Computed values

Calculations on K2GeTeO6 (R3, #146) with hybrid DFT (HSE06) yield a calculated energy gap of 4.86 eV.
With DFT (r2SCAN), we obtain for FeNi12Sn3 (P4/mmm, #123) a calculated energy gap of 0.00 eV.
Calculations on Ag2HgSiSe3S (Cm) with hybrid DFT (HSE06) yield a calculated energy gap of 1.01 eV.
Calculations on CuTaTeO6 (C2/m) (no spin) with hybrid DFT (HSE06) yield a calculated energy gap of 1.11 eV.
With hybrid DFT (HSE06), we obtain for Sr2Mn2O5 (Pbam) a calculated energy gap of 3.14 eV.
Calculations on lithium magnesium borate (C2/c, #15) with DFT (r2SCAN) yield a calculated energy gap of 5.64 eV.
Calculations on K3AlSe3 (P21/c) with hybrid DFT (HSE06) yield a calculated energy gap of 3.52 eV.
Calculations on Be35TcO36 (Cm, #8) with hybrid DFT (HSE06) yield a calculated energy gap of 2.49 eV.
With r2SCAN+U, we obtain for ZnNiAs2O7 (P21/c) a calculated energy gap of 3.00 eV.
With hybrid DFT (HSE06), we obtain for NaPaO3 (Pm-3m, #221) a calculated energy gap of 4.69 eV.
With G0W0 with spin-orbit coupling, we obtain for Tl2CdBr2Cl2 (I4/mmm, #139) a calculated energy gap of 4.44 eV.
With hybrid DFT (HSE06), we obtain for AuIn15As16 (I-43m, #217) a calculated energy gap of 0.00 eV.